Calculated properties

| Compound | Space group | Case | Functional | Result |
|---|---|---|---|---|
| LaAl3 | Pmmn | - | WC | density of states within about 0.2 eV of the Fermi level 0.360 states/eV per atom |
| CsCl-type LaAg | Pm-3m | - | HSE06 | density of states within about 0.2 eV of the Fermi level 0.643 states/eV per atom; mean Fermi velocity 6.406 10⁵ m/s |
| MoZr2CN | #5 | - | r²SCAN+SOC | density of states within about 0.2 eV of the Fermi level 0.357 states/eV per atom |
| YTaB<sub>4</sub> | P6/mmm | on the lattice of YVB4 | SCAN | density of states within about 0.2 eV of the Fermi level 0.138 states/eV per atom |
| W<sub>2</sub>Nb | Cmcm | - | MS2 | density of states within about 0.2 eV of the Fermi level 0.413 states/eV per atom |
| BaNiPF | P4/nmm | +1.6% biaxial strain in the (001) plane, other dimensions held | HISS | density of states within about 0.2 eV of the Fermi level 0.264 states/eV per atom |
| La<sub>2</sub>C | P-3m1 | on the lattice of Y2C | LDA+SOC | density of states within about 0.2 eV of the Fermi level 0.647 states/eV per atom; mean Fermi velocity 3.089 10⁵ m/s |
| L10 VPt | - | - | HSE06 | density of states within about 0.2 eV of the Fermi level 0.429 states/eV per atom; mean Fermi velocity 6.878 10⁵ m/s |
| Mg<sub>2</sub>Hf<sub>2</sub>Zr | I4/mmm | - | vdW-DF3-opt1 | density of states within about 0.2 eV of the Fermi level 0.684 states/eV per atom |
| InSnBi | F-43m | on the lattice of AgSnBi | OFR2 | density of states within about 0.2 eV of the Fermi level 0.562 states/eV per atom; mean Fermi velocity 11.41 10⁵ m/s |
| Ta4Nb2C3 | P31m | - | HSE06 | density of states within about 0.2 eV of the Fermi level 0.217 states/eV per atom |
| Mg<sub>3</sub>GaC | Pm-3m | - | vdW-DF2 | density of states within about 0.2 eV of the Fermi level 0.361 states/eV per atom |